Simulation summary

## α-quartz SiO₂, Cuᵢ–Zr_Si complex, charge +2, spin 1/2, about C1 symmetry, nucleus: O with 2 Si at 1.64 to 1.66 Å and 1 Cu at 2.28 Å, 2.28 Å from the atom with the most spin
DD-PBE0 on HSE06 geometries results
isotropic ¹⁷O hyperfine constant A_iso: -14.6 MHz
axial component of the ¹⁷O hyperfine tensor, (A∥ − A_iso)/2: -3.95 MHz
¹⁷O nuclear quadrupole coupling e²Qq/h: -4.82 MHz
integrated spin magnetization in the atom's Voronoi volume: 0.017 electrons

## amorphous InGaZnO_x (In/Ga/Zn molar ratio 4/2/3), In atom (bonded to 6 O; 3.61 Å from the defect) at an O vacancy holding one H (charge -1; as H on metal; the missing O was bonded to 2 In and 1 Ga; nearest metals In at 1.8 Å, In at 1.8 Å, Ga at 2.1 Å, In at 3.1 Å and Ga at 3.2 Å)
HSE06 on r2SCAN geometries results
remark: such values missed their lab check, which had only other elements; a learned potential made the glass; it may ionize in a larger cell; metals trap two of the electrons, and in HSE06 such forms are almost never as stable as charge +1
C_Q(¹¹⁵In): 236 MHz

## reaction TiCpCl3* → TiCpCl2* + Cl* on Al-terminated Al3Ti(110) precovered with 7.1 CH3 per nm², 1.4 nm² of surface per periodic cell
optB88-vdW//rev-vdW-DF2 results
remark: the same calculation in rev-vdW-DF2 missed its lab check on clean surfaces' barriers; the layer has a lower arrangement that the search missed; the saddle has no imaginary mode on a rigid slab; the program warned about an electronic state; the search may have missed a lower arrangement of the layer; the layer is metastable; it binds differently on the clean surface
difference in gas-referenced transition-state energy between the covered and clean surfaces (covered − clean): 1.15 eV

## IrSi [Pnma], Al migration by the vacancy mechanism, on Si's site, paired with a vacancy of Si, axes b < a < c
RPBE on r2SCAN geometries results
remark: not checked against measurements
solute–vacancy binding enthalpy at 0 K (positive when the pair is bound): 0.10 eV

## bare W(110), C atom (in CH3; bonded to 3 H, and to 3 W of the surface) of the adsorbed product of the step AlMe2(OiPr) → AlMe(OiPr)* + Me*, coverage 0.88 per nm²
PBEsol ΔSCF on r2SCAN+rVV10 geometries results
remark: not checked against measurements; the product may have lower forms
C 1s core-level shift vs. C bonded to 3 H and Al in gaseous AlMe2(OiPr) (adsorbate-free surface work function added): -0.17 eV

## the reaction CO* → C* + O* on Si-terminated NiSi2(111) precovered with 7.8 CO per nm², 1.15 nm² cell
RPBE//rev-vdW-DF2 results
remark: the surface itself rearranges; an adsorbed state may be short-lived; the layer has a lower arrangement that the search missed; the layer is metastable; the reactant is unbound in this method, so this means little
E_a from the adsorbed reactant: 1.34 eV

## Mn at the coincidence interface of Ir(111) with two sheets of graphene, one solute atom per 0.83 nm², matched at 13:16 surface cells, rotated by 13.9°, graphene strained by -0.5% and -0.5%
r2SCAN+rVV10 results
remark: the same calculation in r2SCAN missed its lab check; an idealized interface, with no sites tried inside the graphene
change in ideal work of separation per segregant atom, Rice-Wang thermodynamic model, segregant on the Ir fracture surface (negative if embrittling): 0.00 eV
work of separation with solute minus that without, per area (solute on the Ir side of the fracture): 0.00 J/m^2

## amorphous InGaZnO_x (In/Ga/Zn molar ratio 2/3/1), O atom (neighbours Ga at 1.98 Å (which has 5 O), Zn at 2.04 Å (4 O), In at 2.09 Å (5 O), In at 2.21 Å (6 O)), pristine, quenched model 8, 1 eV broadening, energies calibrated against the measured ZnO peak
LAK with a full core hole on r2SCAN geometries results
remark: such values missed their lab check; a learned potential made the glass
leading-edge position of the O K-edge XAS at σ_abs = 0.25 Mb: 531.61 eV
O K-edge absorption centroid position in the 528–548 eV window: 538.98 eV
O K-edge XANES peak energy (peak 1 of 3): 534.4 eV
O K-edge absorption peak energy (2nd of 3 peaks): 539.0 eV
O K-edge absorption peak energy (3rd of 3 peaks): 546.2 eV

## amorphous InGaZnO_x (In/Ga/Zn molar ratio 3/2/1), In atom (bonded to 6 O; 3.73 Å from the defect) at an O vacancy holding two H (charge 0; as two H on metals; the missing O was bonded to 3 In and 1 Ga; nearest metals In at 2.1 Å, Ga at 2.2 Å, In at 2.4 Å, In at 2.4 Å and Ga at 3.7 Å)
r²SCAN results
remark: such values missed their lab check, which had only other elements; a learned potential made the glass
C_Q(¹¹⁵In): -228 MHz
electric field gradient asymmetry parameter: 0.41

## tetragonal rutile SnO₂, vanadium substituting for Sn, charge 0, spin 1/2, about D2h symmetry, nucleus: Sn with 6 O at 2.06 to 2.08 Å, 3.7 Å from the atom with the most spin, mean of 4 alike
r2SCAN on HSE06 geometries results
integrated spin magnetization in the atom's Voronoi volume: 0.003 electrons

## wurtzite ZnO [P63mc], Rh on Zn's site, neutral, 3 unpaired electrons, 1e20 defects/cm³
HSE06 (partly with r2SCAN force constants) + T-matrix and Boltzmann transport results
remark: the same calculation in r2SCAN missed its lab check; leaves out scattering by the defect's spin or reorientation; the longest shear waves are probably too slow
mean inverse phonon lifetime at 0.5 THz from defect-induced force-constant changes alone: 0.027 ns⁻¹
mean inverse phonon lifetime at 1 THz from defect-induced force-constant changes alone: 0.33 ns⁻¹

## F-exchanged Si(100)-(2×1):Br (one Br per dimer atom) with 3.4 Br per nm² converted to F, reaction Br(surface) + HF(g) → F(surface) + HBr(g), simulation cell with a 1.18 nm² cross-section parallel to the surface
HSE06//r2SCAN+rVV10 results
remark: r2SCAN+rVV10 missed its lab check on metals
mean reaction energy between zero coverage and this coverage: -0.21 eV
mean energy of reaction for raising the coverage from 1.7 per nm² to this value: -0.19 eV